{"formula": "HfO9Pb3Ti2", "sg": "Pm", "xc": "MACE-MPA-0 (machine-learned potential)", "lowest optical phonon at the zone centre (negative if imaginary) [cm⁻¹]": 36.45}
{"formula": "Ta2CSi", "sg": "Pmmn", "xc": "PET-MAD-S 1.6 (machine-learned potential)", "lowest optical phonon at the zone centre (negative if imaginary) [cm⁻¹]": -89.58}
{"formula": "ordered Hf0.5Zr0.5Se2", "sg": "P-3m1", "case": "+2.25% biaxial strain in (0001), no Poisson relaxation", "xc": "PET-OMat-S+D3(BJ) (machine-learned potential)", "lowest optical phonon at the zone centre (negative if imaginary) [cm⁻¹]": 25.79}
{"formula": "TiSSe", "sg": "P3m1", "xc": "PBE+D3(BJ)", "lowest optical phonon at the zone centre (negative if imaginary) [cm⁻¹]": 133.9}
{"formula": "ordered Ge0.125Si0.875", "sg": "P-43m", "xc": "GFN1-xTB (tight binding)", "lowest optical phonon at the zone centre (negative if imaginary) [cm⁻¹]": 98.87}
{"formula": "CoIrNi2Si4", "sg": "Pm", "xc": "GFN1-xTB (tight binding)", "remark": "doubtful: it relaxed to a cell whose proportions differ from the given one's by over 8%", "lowest optical phonon at the zone centre (negative if imaginary) [cm⁻¹]": 88.99}
{"formula": "yttrium oxyselenide (Y2O2Se)", "sg": "P-3m1", "xc": "DFT (PBEsol)", "lowest optical phonon at the zone centre (negative if imaginary) [cm⁻¹]": 138.9, "mean electronic relative permittivity": 5.662}
{"formula": "AlB2-type yttrium diboride", "xc": "DFT (r2SCAN)", "lowest optical phonon at the zone centre (negative if imaginary) [cm⁻¹]": 352.0}
{"formula": "LaRbS2", "sg": "R-3m", "case": "(10-10) in-plane biaxial strain of -1.2%", "xc": "DFT (r2SCAN)", "lowest optical phonon at the zone centre (negative if imaginary) [cm⁻¹]": 72.28, "mean electronic relative permittivity": 4.342, "long-wavelength refractive index (mean over directions)": 2.084}
{"formula": "ordered Si0.5Ge0.5", "sg": "P2_1/m", "case": "(001) in-plane biaxial strain of +1.2%", "xc": "Tersoff (force field)", "lowest optical phonon at the zone centre (negative if imaginary) [cm⁻¹]": 124.8}
{"formula": "alpha-gallium nitride", "case": "+2% strain along [1-100], no Poisson relaxation", "xc": "PET-OMat-S (machine-learned potential)", "lowest optical phonon at the zone centre (negative if imaginary) [cm⁻¹]": 146.9}
{"formula": "ordered InP0.5As0.5", "sg": "P-4m2", "xc": "DFT (PBE)", "lowest optical phonon at the zone centre (negative if imaginary) [cm⁻¹]": 58.04}
{"formula": "PtSeTe", "sg": "P3m1", "case": "2 GPa", "xc": "PBE+D3(BJ)", "lowest optical phonon at the zone centre (negative if imaginary) [cm⁻¹]": 126.1}
{"formula": "Ge2Ga2Se5", "sg": "P-3m1", "xc": "DFT (LDA)", "lowest optical phonon at the zone centre (negative if imaginary) [cm⁻¹]": -57.31}
{"formula": "C2InLa6Zn", "sg": "P4/mmm", "xc": "SevenNet-0 (machine-learned potential)", "lowest optical phonon at the zone centre (negative if imaginary) [cm⁻¹]": -43.07}
{"formula": "t-tellurium", "case": "+2% biaxial strain in (0001), no Poisson relaxation", "xc": "PBE+D4", "lowest optical phonon at the zone centre (negative if imaginary) [cm⁻¹]": 81.15}